Computed values

GdCsO2 (P63/mmc) by HSE06 → theoretical least direct gap 4.20 eV, theoretical band gap with spin-orbit coupling 4.16 eV, density 7.01 g/cm³, energy above competing phases -31 meV/atom
FeSiN2 (Cc) by HSE06 → theoretical least direct gap 2.27 eV
copper silver selenide (C2/m) by HSE06 → theoretical least direct gap 1.08 eV, theoretical band gap with spin-orbit coupling 1.08 eV
ordered Sr0.4Ca0.6F2 (R-3m) by HSE06 → theoretical least direct gap 9.27 eV